At the HSE06 level, CaS3 [Aea2] (on the lattice of SrS3) (remark: without LO-TO splitting) shows a highest-frequency Γ mode without LO–TO splitting of 511 cm^-1. According to PBEsol, TaNb3V4Al4 [Pmm2] (+0.5% biaxial strain in the (001) plane) (remark: without LO-TO splitting) has a highest-frequency Γ mode without LO–TO splitting of 508 cm^-1. According to r2SCAN, K2HfF4BrCl [Cm] (at p = 6 GPa) (remark: without LO-TO splitting) has a highest-frequency Γ mode without LO–TO splitting of 593 cm^-1. According to r2SCAN, rhombohedral LaGaO3 [R-3c] (remark: without LO-TO splitting) has a highest-frequency Γ mode without LO–TO splitting of 719 cm^-1. According to PBEsol, hcp Pb [P63/mmc] (started as C2/m) (remark: without LO-TO splitting) has a highest-frequency Γ mode without LO–TO splitting of 73 cm^-1. According to WC, SrMgZnAl [F-43m] (at 1.5 GPa) (remark: without LO-TO splitting) has a highest-frequency Γ mode without LO–TO splitting of 240 cm^-1. According to PBEsol, Mn2GeSe4 [Cmmm] (remark: not the ground state; without LO-TO splitting) has a highest-frequency Γ mode without LO–TO splitting of 241 cm^-1. According to r2SCAN, Sn5GeSi3C [Cm] (remark: without LO-TO splitting) has a highest-frequency Γ mode without LO–TO splitting of 547 cm^-1.